formula	symmetry	case	theory	result
CaTlBr₃	P2₁/m, #11	-	r²SCAN+rVV10	effective mass of electrons 0.61 m₀
B₁₀N₈AsP	C222, #21	-	SG4	enthalpy of formation -0.7 eV/atom
Cd₂ZnSe₃ (110)	Cmc2₁, #36	thickness t = 4.1 Å	DFT (r2SCAN)	valence band maximum below the vacuum level 6.2 eV
HfPdSi	Pnma, #62	-	hybrid DFT (HSE06)	calculated energy of the lowest unoccupied state relative to the highest occupied state 0.000 eV